DFT results

rhombohedral Hg<sub>3</sub>SnO<sub>2</sub>F<sub>6</sub> (R-3m) | B3LYP | theoretical minimum vertical gap between the valence and conduction bands 2.36 eV | theoretical E<sub>g</sub> (with SOC) 2.34 eV | ρ 7.36 g/cm3 | formation energy with respect to competing phases 64 meV/atom
orthorhombic ZnGa<sub>2</sub>SiSb<sub>4</sub> (Pmn2<sub>1</sub>) | HSE06+D3 | theoretical minimum vertical gap between the valence and conduction bands 0.94 eV | theoretical E<sub>g</sub> (with SOC) 0.73 eV | ρ 5.55 g/cm3 | formation energy with respect to competing phases 41 meV/atom
Si3O6Se (Cm) | HSE06 hybrid DFT | theoretical minimum vertical gap between the valence and conduction bands 2.05 eV
rhombohedral MgPdO<sub>3</sub> (R-3) | HSE06 hybrid DFT | theoretical minimum vertical gap between the valence and conduction bands 3.48 eV